Calculated properties

crystal & symmetry & system & method & remark & result \\
\hline
Fe$_{4}$Ir(110) slab & I4/m, no. 87 & 9.1-Å-thick slab & r2SCAN & - & net moment 2.51 μB/atom \\
WFe$_{5}$Al$_{4}$(101) slab & P4/mmm, no. 123 & 8.5-Å-thick slab & r2SCAN & doubtful: the cell isn't fully relaxed & density of states within about 0.2 eV of the Fermi level 0.609 states/eV per atom; spin polarisation near the Fermi level -11.31 %; largest spin moment on one atom 3.009 μB \\